With r²SCAN+rVV10, we obtain for the reaction SiH2(g) → SiH2* (addition to dangling bonds; the Si atom bridges the two sites) at two neighbouring rebonded atoms at a step's foot (bare Si and bare Si) on clean silicon (001) 2×1 surface with SB steps of the rebonded type (4.73 nm² cell) (remark: a structure isn't fully relaxed; the steps were kept buckled, though a level form with spins is lower in some methods) a ZPE correction to the reaction energy, separated reactants → product of 0.17 eV.
With r²SCAN+rVV10, we obtain for the reaction Si-O + HF → Si-F + H-O of one molecule with one Si-O bond in Al₂SiO₅ (amorphous) (at one 1.72 Å bond picked for a low transition state, with the attacked Si bonded to 5 O, and the leaving O to 1 Si and 2 Al at angles of 98° and 132° to the bond) (remark: a learned potential made the glass; the molecule splits at another bond first) a zero-point energy correction to the reaction energy (relative to the free gas and the empty glass) of 0.13 eV.
With r²SCAN+rVV10, we obtain for the etch step (*Ge)2(*SiH)GeH + O(g) → (*Ge)2(*SiH)Ge• + OH(g) (O• taking H) on H/Si₀.₅Ge₀.₅(100)-(2×1) at a coverage of one H on each dimer atom (1.22 nm² cell) (remark: one random arrangement of the alloy; other bonds change too) a ΔZPE of reaction (isolated reactants to isolated products) of 0.03 eV.
Calculations on the reaction Al-O + HF → Al-F + H-O of one molecule with one Al-O bond in amorphous Al2O3 (at one 1.68 Å bond picked for a low product, with the attacked Al bonded to 4 O, and the leaving O to 2 Al at an angle of 125° to the bond) with r²SCAN+rVV10 (remark: a learned potential made the glass; other bonds change too; the molecule falls apart with no barrier; the attacked bond doesn't fully break) yield a zero-point energy correction to the reaction energy (relative to the free gas and the empty glass) of 0.12 eV.
Calculations on the ligand transfer F* + TiCl4 → Cl* + TiFCl3, which hands Cl to a top Zr atom (originally bonded to 5 F and 3 O) on fluorinated m-ZrO₂(-111), F areal density 18.0 × 10¹⁴ cm⁻² (1.33 nm² cell) with r²SCAN+rVV10 (remark: other bonds change too; the product has a lower form; the starting site has a lower form; the surface is metastable, as it has a lower form) yield a ΔZPE of reaction (separated reactants → separated products) of 0.00 eV.
Calculations on the etch step (*NH)2(*O)Si(OH) + HCl(g) → (*NH)(*O)SiCl(OH) + *NH2 (HCl breaking the Si-N back bond) on amorphous Si₂N₂O surface with 1.7 NH₂/nm², 3.4 OH/nm² and 3.4 NH/nm² (at the Si that starts bonded to O at 1.62, O at 1.66, N at 1.70 and N at 1.73 Å, whose 1.73 Å bond breaks, 1.18 nm² cell) with r²SCAN+rVV10 (remark: its edge-sharing tetrahedra may be unusually reactive; one patch of a glass that a learned potential made; one site of one small amorphous model; the surface is metastable, as it has a lower form) yield a zero-point energy correction to the reaction energy relative to the separated reactants of 0.15 eV.
With r²SCAN+rVV10, we obtain for the reaction SiCl2(g) → SiCl2* (addition to dangling bonds; the Si atom bridges the two sites) at two bonded surface atoms (bare Si and bare C) on otherwise hydrogen-covered 4H-SiC(11-20) (1.07 nm² cell) a ZPE correction to the reaction energy, separated reactants → product of 0.09 eV.
With r²SCAN+rVV10, we obtain for the reaction Si-F + HF → Si-F + HF of one molecule with one Si-F bond in fluorosilicate glass (SiOF) with 7% F (modelled as Si36F8O68) (at one 1.58 Å bond picked as typical, with the attacked Si bonded to F at 1.58, O at 1.60, O at 1.60 and O at 1.61 Å, and the leaving F to 1 Si) (remark: the glass is a bond-switching model; an exchange, so it measures only a rearrangement of the glass) a zero-point contribution to the reaction energy (referenced to the isolated molecule and the empty glass, by-product in the gas phase) of 0.00 eV.
Calculations on the reaction Ta-O + NH3 → Ta-NH2 + H-O of one molecule with one Ta-O bond in Ta₂O₅ (amorphous) (at one 2.02 Å bond picked as typical, with the attacked Ta bonded to 6 O, and the leaving O to 2 Ta at an angle of 167° to the bond) with r²SCAN+rVV10 (remark: a learned potential made the glass; other bonds change too; the attacked bond doesn't fully break) yield a zero-point energy correction to the reaction energy (relative to the free gas and the empty glass) of 0.11 eV.
Calculations on the reaction Cl* + H* → HCl(g) (recombinative desorption) at neighbouring atoms of two dimers in one row (Ge-Cl and Ge-H) on otherwise H-terminated Ge(001)-(2×1) with one As atom as the dimer partner of the first atom (no H on As, 2.56 nm² cell) with r²SCAN+rVV10 yield a change in zero-point energy on reaction to the separated products of -0.06 eV.
Calculations on the etch step (*N)3Si(NH2) + HF(g) + NH3(g) → (*N)3SiF + NH3(g) + NH3(g) (HF replacing NH2, with NH3 as the proton's relay) on Si₃N₄ (amorphous, surface NH₂: 4.3 nm⁻², surface NH: 4.3 nm⁻²) (at the Si that starts bonded to N at 1.72, N at 1.75, N at 1.77 and N at 1.77 Å, whose 1.72 Å bond breaks, 1.16 nm² cell) with r²SCAN+rVV10 (remark: its edge-sharing tetrahedra may be unusually reactive; one patch of a glass that a learned potential made; one site of one small amorphous model; the surface is metastable, as it has a lower form) yield a ΔZPE of reaction (isolated reactants to isolated products) of 0.04 eV.
With r²SCAN+rVV10, we obtain for the reaction In-O + HF → In-F + H-O of one molecule with one In-O bond in amorphous In2O3 (at one 2.3 Å bond picked as typical, with the attacked In bonded to 7 O, and the leaving O to 4 In at angles of 99°, 107° and 121° to the bond) (remark: a learned potential made the glass; other bonds change too; the molecule falls apart with no barrier) a zero-point energy correction to the reaction energy (relative to the free gas and the empty glass) of 0.10 eV.